Simulation summary

Calculations on Ag4BC [P4/mmm] with PET-OMAD-S (machine-learned potential) (remark: doubtful: the cell and its end members may not have kept one structure) yield an E_mix (ref. Ag2B and Ag2C, both Fm-3m) of -10.39 meV/atom.